Simulation summary

We ran rev-vdW-DF2 on the band of the bend of OH bonded to two Zn (one mode per cell) at the reacting site before the step O-H* + TiCl4 → O-TiCl3* + HCl on amorphous InGaZnO4 with 6.9 OH per nm² (1.2 nm² cell) (remark: not checked against measurements; one small patch, and a learned potential made the glass) and found that its per-cell infrared absorption intensity for light polarized normal to the surface is 5.1 km/mol.
When the band of the umbrella of CH3 bonded to Mo (one mode per cell) at the reacting site after the step O-MoCl4* + AlMe3 → O-MoMeCl3* + AlMe2Cl (earlier: MoCl5 binds at O-H and loses Cl as HCl) on hydroxylated α-cristobalite SiO$_{2}$(101) (single silanols, 4.9 OH/nm²) (slab model with a cell area of 1.6 nm²) is calculated with r²SCAN+rVV10 (remark: not checked against measurements; the product may have lower forms), the per-cell infrared absorption intensity for light polarized normal to the surface is 5.9 km/mol.
When the band of the symmetric N-H stretch of weakly hydrogen-bonded NH2 bonded to Si (6 modes per cell) at the reacting site before the step N-H* + HfBr4 → N-HfBr3* + HBr on β-Si$_{3}$N$_{4}$(0001) functionalized with NH$_{2}$ at 6.0/nm² and NH at 6.0/nm² (slab model with a cell area of 1.5 nm²) is calculated with r²SCAN+rVV10 (remark: not checked against measurements), the per-cell infrared absorption intensity for light polarized normal to the surface is 0.0 km/mol.
We ran r²SCAN+rVV10 on the band of the Ge-Si stretch of SiH3 bonded to Ge (one mode per cell) at the reacting site before the step SiH3* → SiH* + H2(g) (at two bonded surface atoms (Ge-SiH3 and Ge-H)) on otherwise H-passivated (110) surface of Si (slab model with a cell area of 1.3 nm²) (remark: not checked against measurements) and found that its per-cell infrared absorption intensity for light polarized normal to the surface is 0.0 km/mol.